- tetragonal Sn2HgBi2 (P4/mbm), (100) surface, slab thickness = 8.6 Å: r2SCAN meta-GGA surface formation energy 0.23 J/m^2
- rhombohedral ordered Mg0.5Hg0.5I (R-3m), (11-20) surface, slab thickness = 10.2 Å: SevenNet-l3i5 (machine-learned potential) surface formation energy 0.07 J/m^2
- orthorhombic Sr2CaAu (Pnma), (010) surface, slab thickness = 10.3 Å: r²SCAN+SOC (remark: doubtful: it includes the strain energy of another functional's geometry) surface formation energy 0.44 J/m^2
- tetragonal LuCo2Ge2 (I4/mmm), (100) surface, slab thickness = 3.9 Å: DFT-LDA (remark: doubtful: it includes the strain energy of another functional's geometry) surface formation energy 1.90 J/m^2
- HfRuGa (P-62m), (10-10) surface, 6.1 Å film: r2SCAN meta-GGA surface formation energy 2.55 J/m^2
- Ag3SiTe4 (Pmn21), (010) surface, 7.6 Å film: GGA-PBEsol surface formation energy 0.17 J/m^2
- monoclinic La6NO5 (C2/m), (010) surface, slab thickness = 5.4 Å: HSE06 hybrid DFT (remark: doubtful: it includes the strain energy of another functional's geometry) surface formation energy 1.27 J/m^2
- tetragonal Mg3PtAu2 (P4/mmm), (101) surface, slab thickness = 9.1 Å: BEEF-vdW (remark: doubtful: it includes the strain energy of another functional's geometry) surface formation energy 1.15 J/m^2
- rhombohedral MgYPt4Al2 (R-3m), (11-20) surface, slab thickness = 10.7 Å: PET-OMat-S (machine-learned potential) surface formation energy 1.27 J/m^2
- monoclinic InGa4NAs4 (Cm), (010) surface, slab thickness = 7.8 Å: PET-OMAD-S (machine-learned potential) surface formation energy 0.49 J/m^2
- MgCd3S3Se (Cm), (010) surface, 4.1 Å film: r2SCAN meta-GGA surface formation energy 0.41 J/m^2
- tetragonal PtAgCu2 (P4/mmm), (110) surface, slab thickness = 3.9 Å: EAM (force field) surface formation energy 1.80 J/m^2
- orthorhombic Mg2Y2Cu (Ibam), (100) surface, slab thickness = 12.7 Å: HSE06 hybrid DFT (remark: doubtful: it includes the strain energy of another functional's geometry) surface formation energy 1.17 J/m^2
- orthorhombic Ni2CuAl4 (Amm2), (010) surface, slab thickness = 6.9 Å: r²SCAN+rVV10 (remark: doubtful: it includes the strain energy of another functional's geometry) surface formation energy 2.24 J/m^2
- hexagonal MgCuP (P6_3mc), (11-20) surface, slab thickness = 11.8 Å: r²SCAN+D3(BJ)-ATM (remark: doubtful: the cells may differ in a second way, such as a distortion that only some of them made, so their differences needn't come from the stated change) surface formation energy 1.09 J/m^2
- hexagonal ScNiAl (P-62m), (10-10) surface, slab thickness = 17.7 Å: DFT-LDA (remark: doubtful: it includes the strain energy of another functional's geometry) surface formation energy 2.22 J/m^2
- rhombohedral CaPd4Ga2Al (R-3m), (10-10) surface, slab thickness = 5.0 Å: HSE06 hybrid DFT (remark: doubtful: it includes the strain energy of another functional's geometry) surface formation energy 1.07 J/m^2
- tetragonal MgY2Sc (P4mm), (110) surface, slab thickness = 7.4 Å: r2SCAN meta-GGA surface formation energy 1.06 J/m^2
- monoclinic Ca2WO5 (C2), (001) surface, slab thickness = 10.7 Å: HSE06 hybrid DFT surface formation energy 0.63 J/m^2
- hexagonal Nb4AlSiC2 (P-6m2), (11-20) surface, slab thickness = 6.3 Å: HISS (remark: doubtful: it includes the strain energy of another functional's geometry) surface formation energy 2.74 J/m^2
- PtPd3 (P-6m2), (11-20) surface, 8.2 Å film: rVV10 (remark: doubtful: it includes the strain energy of another functional's geometry) surface formation energy 1.95 J/m^2
- V6Fe7 (R-3m), (10-11) surface, 7.8 Å film: r2SCAN meta-GGA (remark: doubtful) surface formation energy 2.45 J/m^2
- tetragonal WMo2O6 (P4_2/mnm), (001) surface, slab thickness = 8.1 Å: r²SCAN+rVV10 surface formation energy 1.58 J/m^2
- trigonal CaAg2S2 (P-3m1), (10-11) surface, slab thickness = 9.5 Å: DFT-LDA surface formation energy 0.49 J/m^2